Simulation summary

* WGe2 (space group P6222): PET-OMAD-S (machine-learned potential) cell volume per atom 14.9 A^3/atom